PET-OMAD-S (machine-learned potential) gives La8As3PSe4 in C2 a Hill shear modulus of 19.79 GPa, an aggregate Young's modulus Y (VRH) of 54.41 GPa, a maximum phonon frequency at Γ (simulation cell) of 217.8 cm^-1, an energy of mixing ΔE<sub>mix</sub> (reference states: La<sub>2</sub>AsSe and La<sub>2</sub>PSe, both in space group C2/c) of -0.439 meV/atom, a Poisson's ratio (Voigt–Reuss–Hill average) of 0.375 and an aggregate compressional wave velocity V<sub>P</sub> of 3.978 km/s.
r2SCAN+rVV10 predicts that a (010)-oriented SnRuCe surface in C2/m (9.5 Å film) has a surface formation energy of 1.42 J m-2.
HISS gives a (311)-oriented L12 Pt<sub>3</sub>Cr surface in Pm-3m (4.7 Å film) (remark: doubtful: the result may have an error that comes from the set-up or the analysis) a maximum atom-resolved spin moment of 3.452 Bohr magnetons.
DFT-HSE06 predicts that the Mo<sub>Tc</sub> defect in TcCa<sub>2</sub>LiH<sub>6</sub> in Fm-3m (1 in 4) has a computed HOMO-LUMO gap of 1.367 eV, a net μ<sub>spin</sub> per cell of 1 Bohr magnetons and a maximum atom-resolved spin moment of 0.757 Bohr magnetons.
DFT-PBEsol gives AuRhSrBa<sub>3</sub> in Pmm2 a mean atomic volume of 36.0 Å³/atom.
DFT-PBEsol gives the C<sub>i</sub> (q = 0) defect in AgPd<sub>3</sub>Hf<sub>2</sub> in P4mm (24-atom cell) a D(E) averaged from about 0.4 eV below to about 0.4 eV above E<sub>F</sub> of 0.342 states/eV per atom.
DD-r2SCANH gives the Bi<sub>Mg</sub> defect in Zn<sub>2</sub>CdMg<sub>2</sub>Te<sub>5</sub> in I-4m2 (1 in 6) (remark: doubtful: the cells may differ in a second way, such as a distortion that only some of them made, so their differences needn't come from the stated change) a computed widest gap in the density of states around E<sub>F</sub> of 1.074 eV and a computed HOMO-LUMO gap of 1.074 eV.
DFT (LDA) predicts that a (110) film of PdNi4 (about 8 Å thick ({210} on the underlying cubic axes), with Pt for the outermost Ni) has a WF of 5.14 eV.